| Formula | Case | Theory | Remark | Stable charge state q at E_F = E_V (Al0.25Ga0.75N) [e] | q (E_F at Al0.25Ga0.75N CBM) [e] |
|---|---|---|---|---|---|
| an O vacancy near the interface of Al2O3 on Al0.25Ga0.75N(0001) | 0.8 Å into the amorphous Al2O3 from interface 1, the Ga face, (0001), of Al0.25Ga0.75N against Al2O3 | DFT-r2SCAN | one site in one model; shallow levels aren't counted; a nearby site is lower; a lower state of another sort isn't counted; a lower structure may be missing | 2 | 0.00 |
| N vacancy near the interface of Si3N4 on the polar faces of Al0.25Ga0.75N | interface 2, Al0.25Ga0.75N (000-1) (N face)/amorphous Si3N4, d = 1.4 Å into the Si3N4, site bonded to 3 Si atoms | TASK | one site in one model; shallow levels aren't counted | 1 | -1 |